Task: estimate the r²SCAN result for an O interstitial in monoclinic zirconium(IV) oxide (P21/c) (in the q = -2 charge state) (remark: such values missed their lab check, which had only other elements).
Answer: Zr 3d binding energy shift from the defect-free crystal in the initial-state approximation, for one atom 2.1 Å from the defect centre (lower value of 2 site types at this distance) -0.51 eV, initial-state chemical shift of the zirconium 3d binding energy, referenced to the perfect lattice, for the atom with the higher value of 2 distinct kinds lying 2.1 Å from the centre of the defect -0.22 eV, initial-state Zr 3d core-level binding energy shift relative to the pristine crystal for an atom 2.2 Å from the defect center -0.40 eV, initial-state Zr 3d core-level binding energy shift relative to the pristine crystal for an atom 3.2 Å from the defect center -0.30 eV, Zr 3d binding energy shift from the defect-free crystal in the initial-state approximation, for one atom 3.3 Å from the defect centre (lower value of 2 site types at this distance) -0.34 eV and initial-state chemical shift of the zirconium 3d binding energy, referenced to the perfect lattice, for the atom with the higher value of 2 distinct kinds lying 3.3 Å from the centre of the defect -0.25 eV